DFT-PBEsol predicts that rhombohedral Cu4Mg4Sm3La13 in R3m, No. 160 has a density of 6.18 g/cm³ and a states at Fermi level of 1.22 per eV per atom. DFT-r2SCAN gives monoclinic AuRbBr3 in C2/m, No. 12 a density of 5.10 g/cm³, an energy above competing phases of -9 meV/atom and a cohesive energy of 2.61 eV/atom. r²SCAN+rVV10 gives monoclinic Rb2GeSe3 in C2/m, No. 12 a density of 3.96 g/cm³, an energy above competing phases of -24 meV/atom and a cohesive energy of 3.33 eV/atom. r²SCAN+rVV10 gives PdSe2I6 in P-1 a density of 5.15 g/cm³ and a cohesive energy of 2.14 eV/atom. DFT-r2SCAN gives C14 Mg2Sr a density of 2.40 g/cm³, an energy above competing phases of -42 meV/atom, a cohesive energy of 1.85 eV/atom and a states at Fermi level of 0.67 per eV per atom. r²SCAN+rVV10 predicts that trigonal Zn2CaP2 in P-3m1, No. 164 has a density of 4.11 g/cm³, an energy above competing phases of -105 meV/atom and a cohesive energy of 3.38 eV/atom. DFT-PBE predicts that hollandite Ti4KO8 has a density of 3.82 g/cm³, an energy above competing phases of 11 meV/atom, a cohesive energy of 6.53 eV/atom and a states at Fermi level of 0.46 per eV per atom. DFT-r2SCAN gives tetragonal sodium zinc antimonide in P4/nmm, No. 129 a density of 4.80 g/cm³, an energy above competing phases of 9 meV/atom, a cohesive energy of 2.11 eV/atom and a states at Fermi level of 0.08 per eV per atom. DFT-r2SCAN predicts that orthorhombic rubidium ferrite in P212121, No. 19 has a density of 4.27 g/cm³, an energy above competing phases of -102 meV/atom and a cohesive energy of 4.56 eV/atom. r²SCAN+rVV10 gives hexagonal SnRhTa in P-62m, No. 189 a density of 13.04 g/cm³, an energy above competing phases of 265 meV/atom, a cohesive energy of 6.08 eV/atom and a states at Fermi level of 0.76 per eV per atom. DFT-PBE predicts that tetragonal InCsS2 in I4/mcm, No. 140 has a density of 4.06 g/cm³, an energy above competing phases of 70 meV/atom and a cohesive energy of 3.20 eV/atom. DFT-PBE gives monoclinic Al3Ga2Li5S10 in C2, No. 5 a density of 2.37 g/cm³, an energy above competing phases of 7 meV/atom and a cohesive energy of 3.89 eV/atom. DFT-r2SCAN gives CeNiIrH2 in P63/mmc a density of 10.07 g/cm³, an energy above competing phases of 54 meV/atom, a cohesive energy of 4.61 eV/atom and a states at Fermi level of 0.32 per eV per atom. r²SCAN+U gives monoclinic NbMnBO5 in C2/c, No. 15 a density of 4.68 g/cm³. DFT-r2SCAN predicts that hexagonal Mo2Hf in P63/mmc, No. 194 has a density of 11.41 g/cm³, an energy above competing phases of 24 meV/atom, a cohesive energy of 6.02 eV/atom and a states at Fermi level of 0.52 per eV per atom. When Mo2Hf (phase not stated) is measured, the density is 11.5 g/cm³ (approximate). DFT-PBE predicts that hexagonal NiZrB4 in P-62m, No. 189 has a density of 5.83 g/cm³, an energy above competing phases of 154 meV/atom, a cohesive energy of 6.43 eV/atom and a states at Fermi level of 0.57 per eV per atom. DFT-r2SCAN predicts that triclinic Pt12Gd2B5 in P1, No. 1 has a density of 16.11 g/cm³, an energy above competing phases of 26 meV/atom, a cohesive energy of 6.27 eV/atom and a states at Fermi level of 0.28 per eV per atom. r²SCAN+U predicts that monoclinic Fe2F5 in C2/c, No. 15 has a density of 3.84 g/cm³ and an energy above competing phases of 35 meV/atom. r²SCAN+U gives Mn2TiO6 in C2/m a density of 4.58 g/cm³ and an energy above competing phases of 14 meV/atom. DFT-r2SCAN predicts that monoclinic CrGa2S2Cl2 in Cm, No. 8 has a density of 3.38 g/cm³, an energy above competing phases of 10 meV/atom and a cohesive energy of 3.56 eV/atom. r²SCAN+rVV10 predicts that rhombohedral BaMnB2O6 in R-3, No. 148 has a density of 4.44 g/cm³, an energy above competing phases of 45 meV/atom and a cohesive energy of 6.20 eV/atom. DFT-r2SCAN gives hexagonal OsRe3Hf2 in P63/mmc, No. 194 a density of 18.08 g/cm³, a cohesive energy of 7.70 eV/atom and a states at Fermi level of 0.679 per eV per atom. r²SCAN+rVV10 gives orthorhombic TaLaSrO5 in Cmc21, No. 36 a density of 7.40 g/cm³, an energy above competing phases of 60 meV/atom and a cohesive energy of 7.05 eV/atom. DFT-r2SCAN predicts that tetragonal AlNaSe2 in I4/mcm, No. 140 has a density of 3.73 g/cm³, an energy above competing phases of 24 meV/atom and a cohesive energy of 3.64 eV/atom. DFT-PBE gives CoNiSi in P-62m a density of 7.14 g/cm³, an energy above competing phases of 87 meV/atom, a cohesive energy of 5.19 eV/atom and a states at Fermi level of 0.97 per eV per atom. DFT-r2SCAN predicts that Pb2LuSbO6 in Fm-3m has a density of 9.51 g/cm³, an energy above competing phases of 56 meV/atom and a cohesive energy of 4.98 eV/atom. DFT-r2SCAN predicts that Ba2BN2H3 in Cm has a density of 4.17 g/cm³, an energy above competing phases of 99 meV/atom and a cohesive energy of 4.14 eV/atom. r²SCAN+U predicts that Pb2FeIF6 in P321 has a density of 5.50 g/cm³. DFT-r2SCAN predicts that cubic In6AgGd in Fm-3m, No. 225 has a density of 8.13 g/cm³, an energy above competing phases of 87 meV/atom, a cohesive energy of 2.86 eV/atom and a states at Fermi level of 0.43 per eV per atom. r²SCAN+U predicts that cubic NiBa2PoO6 in Fm-3m, No. 225 has a density of 7.51 g/cm³. DFT-r2SCAN predicts that Fe4HgSb12 in Im-3 has a density of 7.89 g/cm³, an energy above competing phases of 54 meV/atom, a cohesive energy of 2.87 eV/atom and a states at Fermi level of 0.25 per eV per atom. DFT-r2SCAN predicts that orthorhombic SnBaAg2Te4 in I222, No. 23 has a density of 5.87 g/cm³, an energy above competing phases of 3 meV/atom and a cohesive energy of 3.17 eV/atom.